DFT results

At the DFT (r2SCAN) level, a F–Ge defect pair (FO–GeSi) in alpha-quartz SiO2 [No. 154] (in its lowest form at each charge) (remark: not checked against measurements) shows a relaxation volume (charge -1, Fermi level at the valence band top) of 6.2 Å³, a relaxation volume (charge -1, Fermi level at the conduction band bottom) of -8.7 Å³, a slope of the formation energy with tensile biaxial strain in the (001) plane (charge -1, Fermi level at the valence band top) of -32 meV/%, a slope of the formation energy with tensile strain under uniaxial stress along [100] (charge -1, Fermi level at the valence band top, minimum over orientations) of -29 meV/% and a slope of the formation energy with tensile strain under uniaxial stress along [100] (charge -1, Fermi level at the valence band top, maximum over orientations) of 2 meV/%.